Computed values

CaLaNS (R3m) by DFT-PBEsol → stiffness matrix element C33 145.0 GPa, stiffness matrix element C44 47.82 GPa, isotropic Poisson ratio (VRH) 0.298, longitudinal wave velocity of the polycrystalline aggregate 5.485 km s⁻¹, S-wave velocity of the polycrystalline material 2.944 km s⁻¹, Debye characteristic temperature from elastic data 359.9 K
tetragonal LaCuZnAl2 (I-4m2) by DFT-HSE06 → stiffness matrix element C33 126.2 GPa, stiffness matrix element C44 39.59 GPa, isotropic Poisson ratio (VRH) 0.257
trigonal Sr2YS3 (P-3m1) by DFT-PBEsol → stiffness matrix element C33 113.6 GPa, stiffness matrix element C44 58.18 GPa, direction-averaged Drude plasma frequency 3.305 eV, intraband plasma energy for polarisation parallel to the basal plane 3.873 eV, unscreened plasma frequency along c 1.662 eV, ⟨ρλ⟩ (orientational average) 29.91 10⁻¹⁶ Ω m²
Rb2NaIrCl6 (I4/m) by DFT-HSE06 → stiffness matrix element C33 33.44 GPa, stiffness matrix element C44 4.50 GPa, isotropic Poisson ratio (VRH) 0.348, longitudinal wave velocity of the polycrystalline aggregate 2.958 km s⁻¹, S-wave velocity of the polycrystalline material 1.427 km s⁻¹, Debye characteristic temperature from elastic data 159.7 K
Ru3ZnSi2 (P4/mmm) by DFT-PBEsol → stiffness matrix element C33 362.5 GPa, stiffness matrix element C44 95.00 GPa, direction-averaged Drude plasma frequency 6.207 eV, intraband plasma energy for polarisation parallel to the basal plane 6.814 eV, unscreened plasma frequency along c 4.767 eV, ⟨ρλ⟩ (orientational average) 7.842 10⁻¹⁶ Ω m²
GeSi8C (R3m) by DFT-HSE06 → stiffness matrix element C33 242.8 GPa, stiffness matrix element C44 64.87 GPa, isotropic Poisson ratio (VRH) 0.231, theoretical Vickers hardness (H_v, empirical model) 10.22 GPa, longitudinal wave velocity of the polycrystalline aggregate 8.319 km s⁻¹, S-wave velocity of the polycrystalline material 4.919 km s⁻¹
tetragonal CaSc2AlO (P4/mmm) by DFT-PBEsol → stiffness matrix element C33 169.5 GPa, stiffness matrix element C44 62.84 GPa, direction-averaged Drude plasma frequency 2.889 eV, intraband plasma energy for polarisation parallel to the basal plane 3.061 eV, unscreened plasma frequency along c 2.509 eV, ⟨ρλ⟩ (orientational average) 20.50 10⁻¹⁶ Ω m²
tetragonal MgBeGe2As4 (I-4) by DFT-PBEsol → stiffness matrix element C33 100.7 GPa, stiffness matrix element C44 44.78 GPa, frequency of the highest optical mode at Γ in the computed cell 483.4 1/cm, isotropic Poisson ratio (VRH) 0.274, longitudinal wave velocity of the polycrystalline aggregate 4.964 km s⁻¹, S-wave velocity of the polycrystalline material 2.771 km s⁻¹
LuScV2O8 (I-4) by DFT-r2SCAN → stiffness matrix element C33 236.1 GPa, stiffness matrix element C44 53.89 GPa, isotropic Poisson ratio (VRH) 0.339, longitudinal wave velocity of the polycrystalline aggregate 6.626 km s⁻¹, S-wave velocity of the polycrystalline material 3.273 km s⁻¹, Debye characteristic temperature from elastic data 493.9 K
tetragonal LaCoNiB2 (I-4m2) by DFT-PBEsol → stiffness matrix element C33 191.9 GPa, stiffness matrix element C44 81.77 GPa, direction-averaged Drude plasma frequency 4.003 eV, intraband plasma energy for polarisation parallel to the basal plane 3.494 eV, unscreened plasma frequency along c 4.865 eV, ⟨ρλ⟩ (orientational average) 13.94 10⁻¹⁶ Ω m²
NbFeNiSi2 (I-4m2) by optPBE-vdW → stiffness matrix element C33 325.4 GPa, stiffness matrix element C44 79.62 GPa, isotropic Poisson ratio (VRH) 0.296, longitudinal wave velocity of the polycrystalline aggregate 6.857 km s⁻¹, S-wave velocity of the polycrystalline material 3.690 km s⁻¹, Debye characteristic temperature from elastic data 519.5 K
tetragonal Hf4CN3 (I4/mmm) by DFT-PBEsol → stiffness matrix element C33 590.9 GPa, stiffness matrix element C44 149.7 GPa, isotropic Poisson ratio (VRH) 0.226, longitudinal wave velocity of the polycrystalline aggregate 6.156 km s⁻¹, S-wave velocity of the polycrystalline material 3.662 km s⁻¹, Debye characteristic temperature from elastic data 532.9 K